DFT results

Compound  Functional  Average volume per atom [A^3/atom]
Ni2ZnO4 spinel  LDA  9.4